{"formula": "Cd2ZnSe3", "sg": "P31m", "case": "Te substituting for Se (next to 3 Cd and 1 Zn), 1 in 18", "xc": "DFT-PBEsol", "ΔE_sub [eV]": 0.63}
{"formula": "ordered Mg₀.₁₂₅Cd₀.₈₇₅S₀.₅Se₀.₅", "sg": "P1, triclinic", "case": "indium-on-cadmium substitution (site 2 of 7), 1 in 14", "xc": "PET-OMAD-S (machine-learned potential)", "ΔE_sub [eV]": 0.45}
{"formula": "BaLa₂ZnS₅", "sg": "I4/mcm, tetragonal", "case": "strontium-on-lanthanum substitution, 1 in 8", "xc": "SevenNet-l3i5 (machine-learned potential)", "ΔE_sub [eV]": 1.02}
{"formula": "Nb₂CoNi₃", "sg": "P6₃/mmc, hexagonal", "case": "iron-on-cobalt substitution, 1 in 6", "xc": "r2SCAN+rVV10", "remark": "doubtful: it includes the strain energy of another functional's geometry", "ΔE_sub [eV]": 0.04}
{"formula": "3R-copper indium oxide", "case": "aluminum-on-indium substitution, 1 in 7", "xc": "DFT-HSE06", "remark": "doubtful: it includes the strain energy of another functional's geometry", "ΔE_sub [eV]": -3.30}
{"formula": "BeGePAs", "sg": "Cc", "case": "Si substituting for P, 1 in 8", "xc": "MS0", "remark": "doubtful: it includes the strain energy of another functional's geometry", "ΔE_sub [eV]": 1.94}
{"formula": "La₂Pt₃Zn₂", "sg": "P2₁/m, monoclinic", "case": "gallium-on-zinc substitution, 1 in 8", "xc": "DFT-PBEsol", "ΔE_sub [eV]": -0.42}
{"formula": "Cu3P", "sg": "P63cm", "case": "Si substituting for P, 1 in 6", "xc": "DFT-HSE06", "remark": "doubtful: it includes the strain energy of another functional's geometry", "ΔE_sub [eV]": 0.20}
{"formula": "TiCoGe", "sg": "P31m", "case": "Pd substituting for Ge (next to 3 Co and 6 Ti), 1 in 9", "xc": "r2SCAN+rVV10", "remark": "doubtful", "ΔE_sub [eV]": 1.26}
{"formula": "Cs₃PtH₅", "sg": "P4/mbm, tetragonal", "case": "rubidium-on-cesium substitution (14-fold site), 1 in 12", "xc": "PET-OMat-S (machine-learned potential)", "ΔE_sub [eV]": 0.15}
{"formula": "NbMnPt₁₄", "sg": "P4/mmm, tetragonal", "case": "aluminum-on-platinum substitution (site 1 of 5), 1 in 28", "xc": "PET-OMat-S (machine-learned potential)", "ΔE_sub [eV]": -2.76}
{"formula": "theta-MnN", "sg": "I4/mmm", "case": "Cd substituting for Mn, 1 in 16", "xc": "DFT-PBEsol", "ΔE_sub [eV]": 3.40}
{"formula": "ScAg₅", "sg": "P4/mmm, tetragonal", "case": "cadmium-on-silver substitution (next to 10 Ag), 1 in 20", "xc": "MACE-MPA-0 (machine-learned potential)", "ΔE_sub [eV]": -0.22}
{"formula": "Cr₅S₈", "sg": "C2/m, monoclinic", "case": "oxygen-on-sulfur substitution (site 2 of 3), 1 in 16", "xc": "DFT-PBEsol", "remark": "not the ground state", "ΔE_sub [eV]": -1.34}
{"formula": "MoRh₃Al₂", "sg": "P4/mmm, tetragonal", "case": "copper-on-rhodium substitution (13-fold site), 1 in 12", "xc": "DFT-HSE06", "ΔE_sub [eV]": 1.81}
{"formula": "TlAuSe", "sg": "C2/m, monoclinic", "case": "antimony-on-selenium substitution, 1 in 12", "xc": "DFT-HSE06", "remark": "doubtful: it includes the strain energy of another functional's geometry", "ΔE_sub [eV]": 1.51}
{"formula": "Sn2Ge3", "sg": "C2", "case": "Bi substituting for Sn (next to 2 Ge and 2 Sn), 1 in 12", "xc": "DFT-r2SCAN", "ΔE_sub [eV]": 0.83}
{"formula": "potassium calcium chloride", "sg": "Cmcm, orthorhombic", "case": "bismuth-on-calcium substitution, 1 in 6", "xc": "r2SCAN+D3(BJ)", "remark": "doubtful: it includes the strain energy of another functional's geometry", "ΔE_sub [eV]": 6.46}
{"formula": "Ti₅Nb₃CN₇", "sg": "Cm, monoclinic", "case": "tungsten-on-titanium substitution (site 3 of 4), 1 in 10", "xc": "optB88-vdW", "remark": "doubtful: it includes the strain energy of another functional's geometry", "ΔE_sub [eV]": 3.30}
{"formula": "TiCoNi₂Al₄", "sg": "P4/mmm, tetragonal", "case": "niobium-on-titanium substitution, 1 in 4", "xc": "DFT-HSE06", "ΔE_sub [eV]": 0.37}
{"formula": "Sc₆GeS₅", "sg": "C2/m, monoclinic", "case": "boron-on-sulfur substitution (site 3 of 3), 1 in 20", "xc": "r2SCAN+rVV10", "remark": "doubtful", "ΔE_sub [eV]": 2.78}
{"formula": "CaHSBr", "sg": "P6₃mc, hexagonal", "case": "selenium-on-bromine substitution, 1 in 18", "xc": "SevenNet-0 (machine-learned potential)", "ΔE_sub [eV]": 1.94}
{"formula": "ordered Hf₀.₅Zr₀.₅SnSe₄", "sg": "P3̄m1, trigonal", "case": "phosphorus-on-selenium substitution (site 2 of 4), 1 in 24", "xc": "rev-vdW-DF2", "remark": "doubtful", "ΔE_sub [eV]": 1.73}
{"formula": "Zr5CSb3", "sg": "P63/mcm", "case": "Na substituting for Zr (17-fold site), 1 in 20", "xc": "WC", "remark": "doubtful: it includes the strain energy of another functional's geometry", "ΔE_sub [eV]": 1.99}